1. asymmetric Σ75 grain boundary (3 -4 0)/(2 -11 10) (52.2°) of Cu (fcc) with F at the interface, lowest-energy configuration found, 8.34 solute atoms/nm²: DFT-r2SCAN (remark: the solute changed the boundary's structure) shortest F-Cu distance 1.96 Å, mean Bader charge of the F solute atoms -0.73 e, mean Voronoi volume of the F solute atoms 12.0 Å³